1. MgZnO2 (Pmc21) with Mo on 6.25% of the Mg sites (1.3×10²¹ cm⁻³), ordered alloy, periodic array of neutral dopants, at the undoped r2SCAN lattice, second-lowest competing form, site symmetry 1: r²SCAN (remark: not checked against measurements) energy relative to the favoured configuration with site symmetry 1 0.11 eV, mean radius R1 of the first coordination shell of Mo 2.030 Å, minimum nearest-neighbour distance of Mo 1.890 Å, longest bond length around Mo 2.324 Å, Mo displacement from the substitutional site 0.34 Å, magnetic moment per dopant atom 2 μB